First-principles data

Task: estimate the AM05 result for a neutral V_Au center (site 2 of 3) in Ca2Au4Ga3Sn in P-4m2, No. 115 (30-atom supercell, referenced to the pure elements) (remark: doubtful: it includes the strain energy of another functional's geometry).
Answer: energy of formation 1.13 eV

Task: estimate the PBEsol result for a neutral Se_Pd center (12-fold site) in Pd5SnSe in P4/mmm, No. 123 (28-atom supercell, referenced to the pure elements).
Answer: energy of formation 1.32 eV